CoAgAs (space group P21/c); r2SCAN+rVV10; states at Fermi level 0.34 per eV per atom
Mn5AgAs2 (space group Pmmn); r2SCAN+rVV10; states at Fermi level 0.46 per eV per atom
Cu9Ge (space group P-1); r²SCAN; states at Fermi level 0.27 per eV per atom
SnSi6 (space group P-3m1); r²SCAN; states at Fermi level 0.09 per eV per atom
Cu3Nb2N3S (space group P1); r2SCAN+rVV10; states at Fermi level 0.31 per eV per atom
Zr2WN4 (space group C2/m); r²SCAN; states at Fermi level 0.17 per eV per atom
Al2GeSb2 (space group P63/mmc); r2SCAN+rVV10; states at Fermi level 0.133 per eV per atom
DyNiPtO4 (space group P-1); r2SCAN+U; states at Fermi level 0.06 per eV per atom
Mn2NbSn (space group Fm-3m); r²SCAN; states at Fermi level 0.394 per eV per atom
CaVC (space group P1); r²SCAN; states at Fermi level 0.51 per eV per atom
Y2CoVN4 (space group P21/c); r²SCAN; states at Fermi level 0.06 per eV per atom
Fe32AsSe8S23 (space group Cm); r²SCAN; states at Fermi level 0.17 per eV per atom
Cu3RuO5 (space group P2/m); r²SCAN; states at Fermi level 0.15 per eV per atom
SrCrSnAs2 (space group R-3m); r²SCAN; states at Fermi level 0.17 per eV per atom
BaHfAg4 (space group Pmma); r²SCAN; states at Fermi level 0.39 per eV per atom
ZnFeAl2Te6 (space group P2); r2SCAN+rVV10; states at Fermi level 0.17 per eV per atom